DFT results

## Co₃Ru₃Ta₂ [No. 99], substitutional Ni impurity at the Co site (next to 4 Co, 4 Ru and 4 Ta), 1 in 12
HSE06 results
density of states within about 0.4 eV of the Fermi level: 0.583 states/eV per atom

## TiVRu [I4mm], W substituting for Ti, 1 in 9
r²SCAN+SOC results
density of states within about 0.4 eV of the Fermi level: 0.490 states/eV per atom

## RhHfGe [No. 157], neutral Ge antisite on the Hf site, 27-atom cell
r²SCAN results
density of states within about 0.4 eV of the Fermi level: 0.482 states/eV per atom

## TiPd2In [Fm-3m]
PBEsol results
density of states within about 0.4 eV of the Fermi level: 0.759 states/eV per atom